Relaxed structures from a DFT study of the asymmetric 35.4° grain boundary (1 -4 1)/(-11 -4 5) (Σ27) in fcc Au

They can include metastable forms and reference structures, such as a clean host or a free molecule. Learned potentials proposed many of the starting structures, and made any amorphous part.

A form of the boundary (Au198), relaxed in r2SCAN:
198
Lattice="8.7493 0 0.0035 2.9164 12.3734 0.0009 -0.3313 1.0975 32.847" pbc="T T T"
Au 8.034 9.947 0.225
Au 10.961 9.95 0.249
Au 5.133 9.953 0.234
Au 3.633 5.169 0.744
Au 6.542 5.17 0.749
Au 9.465 5.172 0.749
Au 8.01 0.34 1.196
Au 2.195 0.357 1.206
Au 5.093 0.357 1.211
Au 3.678 7.873 1.7
Au 6.585 7.893 1.696
Au 9.512 7.89 1.705
Au 2.18 3.135 2.169
Au 5.078 3.129 2.247
Au 7.961 3.1 2.151
Au 9.494 10.647 2.637
Au 6.572 10.657 2.636
Au 3.686 10.633 2.659
Au 5.113 5.827 3.201
Au 8.028 5.873 3.198
Au 2.15 5.851 3.255
Au 0.745 1.025 3.576
Au 6.52 1.055 3.612
Au 3.62 1.105 3.659
Au 2.234 8.606 4.124
Au 5.2 8.578 4.126
Au 8.099 8.616 4.138
Au 9.351 3.755 4.477
Au 3.612 3.806 4.758
Au 6.469 3.836 4.764
Au 7.992 11.324 4.999
Au 10.938 11.32 5.016
Au 5.151 11.416 5.075
Au 3.736 6.513 5.555
Au 6.772 6.577 5.644
Au 8.032 1.701 5.922
Au 9.54 7.028 5.948
Au 5.054 1.727 6.129
Au 2.187 1.81 6.202
Au 3.733 9.387 6.406
Au 6.707 9.285 6.584
Au 1.708 4.533 6.783
Au 7.664 4.246 7.305
Au 9.409 11.84 7.263
Au 3.732 12.074 7.495
Au 6.537 11.903 7.586
Au 5.288 5.799 7.768
Au 9.246 9.08 7.895
Au 2.855 7.373 8.007
Au 7.803 1.617 8.625
Au 5.332 3.052 8.568
Au 9.147 6.27 8.76
Au 6.849 7.937 8.989
Au 4.599 9.66 9.009
Au 2.747 1.819 9.054
Au 3.082 4.644 9.057
Au 10.833 11.072 9.481
Au 5.355 0.436 9.628
Au 9.347 3.611 9.793
Au 6.877 5.155 10.04
Au 4.476 6.894 10.284
Au 1.979 8.429 10.405
Au 8.299 10.059 10.42
Au 5.894 11.661 10.507
Au 0.65 0.871 10.798
Au 6.901 2.468 11.108
Au 4.528 4.05 11.29
Au 1.976 5.731 11.383
Au 8.303 7.301 11.432
Au 5.927 8.957 11.58
Au 3.547 10.508 11.79
Au 9.82 12.102 11.987
Au 4.408 1.326 12.116
Au 2.047 2.949 12.209
Au 8.354 4.553 12.466
Au 5.939 6.183 12.65
Au 3.493 7.782 12.808
Au 9.799 9.378 12.931
Au 7.375 10.975 13.052
Au 4.96 12.575 13.234
Au 8.391 1.795 13.447
Au 5.939 3.394 13.652
Au 3.473 5.016 13.771
Au 9.782 6.641 13.923
Au 7.376 8.248 14.054
Au 4.962 9.835 14.227
Au 2.527 11.426 14.389
Au 5.918 0.65 14.563
Au 3.478 2.263 14.703
Au 1.059 3.869 14.881
Au 7.38 5.482 15.062
Au 4.949 7.081 15.213
Au 2.513 8.688 15.37
Au 8.833 10.293 15.528
Au 6.412 11.893 15.684
Au 1.065 1.118 15.859
Au 7.38 2.718 16.037
Au 4.937 4.322 16.192
Au 2.513 5.928 16.342
Au 8.835 7.542 16.505
Au 6.411 9.148 16.655
Au 3.968 10.752 16.81
Au 10.283 12.352 16.988
Au 4.936 1.577 17.164
Au 2.514 3.178 17.32
Au 8.835 4.782 17.477
Au 6.398 6.389 17.634
Au 3.968 7.989 17.785
Au 10.289 9.601 17.966
Au 7.87 11.207 18.144
Au 5.429 12.82 18.285
Au 8.821 2.044 18.458
Au 6.386 3.635 18.62
Au 3.971 5.222 18.793
Au 1.565 6.829 18.924
Au 7.874 8.454 19.076
Au 5.408 10.076 19.195
Au 2.956 11.675 19.4
Au 6.387 0.895 19.614
Au 3.973 2.495 19.795
Au 1.549 4.093 19.916
Au 7.855 5.688 20.039
Au 5.409 7.287 20.198
Au 2.994 8.917 20.381
Au 9.3 10.521 20.638
Au 6.94 12.144 20.731
Au 1.527 1.368 20.86
Au 7.801 2.963 21.057
Au 5.421 4.513 21.268
Au 3.045 6.169 21.416
Au 9.372 7.739 21.464
Au 6.82 9.42 21.557
Au 4.447 11.002 21.739
Au 10.697 12.599 22.049
Au 5.454 1.809 22.34
Au 3.048 3.411 22.427
Au 9.368 5.041 22.442
Au 6.872 6.576 22.563
Au 4.471 8.315 22.808
Au 2.001 9.86 23.054
Au 5.992 13.034 23.219
Au 0.514 2.398 23.366
Au 6.749 3.81 23.838
Au 8.265 8.826 23.79
Au 8.6 11.651 23.794
Au 4.499 5.533 23.858
Au 2.201 7.2 24.088
Au 3.544 11.853 24.222
Au 6.015 10.418 24.279
Au 8.492 6.097 24.84
Au 2.102 4.39 24.952
Au 6.06 7.671 25.079
Au 4.811 1.567 25.261
Au 7.616 1.396 25.352
Au 3.684 9.225 25.542
Au 1.938 1.63 25.584
Au 9.639 8.937 26.065
Au 4.641 4.185 26.263
Au 7.614 4.083 26.442
Au 9.161 11.66 26.645
Au 6.293 11.743 26.718
Au 1.807 6.442 26.899
Au 3.315 11.769 26.925
Au 4.576 6.893 27.203
Au 7.611 6.957 27.292
Au 0.41 2.15 27.831
Au 3.355 2.146 27.848
Au 6.197 2.054 27.772
Au 4.879 9.634 28.083
Au 7.736 9.664 28.089
Au 1.997 9.715 28.37
Au 3.249 4.854 28.709
Au 6.148 4.892 28.721
Au 9.114 4.864 28.723
Au 4.827 12.415 29.235
Au 7.728 12.365 29.189
Au 10.603 12.445 29.271
Au 3.32 7.597 29.649
Au 6.235 7.643 29.646
Au 9.198 7.619 29.592
Au 1.854 2.823 30.211
Au 4.776 2.813 30.211
Au 7.661 2.837 30.189
Au 6.27 10.341 30.6
Au 9.168 10.335 30.678
Au 3.387 10.37 30.697
Au 1.835 5.58 31.142
Au 7.669 5.597 31.147
Au 4.763 5.577 31.152
Au 6.255 13.113 31.637
Au 9.153 13.113 31.641
Au 3.337 13.131 31.651
Au 1.883 8.298 32.098
Au 4.805 8.3 32.099
Au 7.715 8.302 32.103
Au 0.386 3.52 32.598
Au 3.314 3.524 32.622
Au 6.214 3.518 32.613
